{"formula": "As2Se3 in non-crystalline form", "case": "one triplet O2 molecule, lowest-energy interstitial site of one cell, centre 2.86 Å from the nearest pristine host atom, shortest contact with the host O···Se 3.15 Å, static configuration", "xc": "r2SCAN+rVV10", "remark": "a learned potential made the glass; the search can miss sites where the gas takes an electron or reacts", "guest harm. vib. freq. (highest, glass fixed) [1/cm]": 1580, "2nd highest harmonic frequency from the guest-only partial Hessian [1/cm]": 130, "3rd highest harmonic eigenfrequency of the guest with the glass immobilised [1/cm]": 90, "guest harm. vib. freq. (4th highest, glass fixed) [1/cm]": 90, "guest harm. vib. freq. (5th highest, glass fixed) [1/cm]": 70, "guest harm. vib. freq. (6th highest, glass fixed) [1/cm]": 40}
{"formula": "Na2Si2O5 in non-crystalline form", "case": "one H2O molecule, lowest-energy interstitial site of one cell, centre 2.28 Å from the nearest pristine host atom, shortest contact with the host H···O 1.58 Å, static configuration", "xc": "r2SCAN+rVV10", "remark": "a learned potential made the glass; bonds of the glass change; for the intact gas, which may also react with the glass", "guest harm. vib. freq. (highest, glass fixed) [1/cm]": 3210, "2nd highest harmonic frequency from the guest-only partial Hessian [1/cm]": 2940, "3rd highest harmonic eigenfrequency of the guest with the glass immobilised [1/cm]": 1690, "guest harm. vib. freq. (4th highest, glass fixed) [1/cm]": 1080, "guest harm. vib. freq. (5th highest, glass fixed) [1/cm]": 880, "guest harm. vib. freq. (6th highest, glass fixed) [1/cm]": 690}
{"formula": "amorphous Sc2O3", "case": "one Kr atom, at one cell's bottleneck, in a ring of 5 Sc and 5 O atoms, centred 0.7 Å from the nearest atom of the undisturbed glass, closest contact Kr to Sc 2.52 Å, at the transition state", "xc": "r2SCAN+rVV10", "remark": "a learned potential made the glass; bonds of the glass change; counted from a lower form of the glass; one of the path's saddles is unconfirmed, so the barrier may be too low; a lower path may be missing", "guest harm. vib. freq. (highest, glass fixed) [1/cm]": 240, "2nd highest harmonic frequency from the guest-only partial Hessian [1/cm]": 180}
{"formula": "HfAl2O5 in non-crystalline form", "case": "one Ar atom, lowest-energy interstitial site of one cell, centre 2.27 Å from the nearest pristine host atom, shortest contact with the host Ar···O 2.67 Å, static configuration", "xc": "r2SCAN+rVV10", "remark": "a learned potential made the glass", "guest harm. vib. freq. (highest, glass fixed) [1/cm]": 210, "2nd highest harmonic frequency from the guest-only partial Hessian [1/cm]": 190, "3rd highest harmonic eigenfrequency of the guest with the glass immobilised [1/cm]": 100}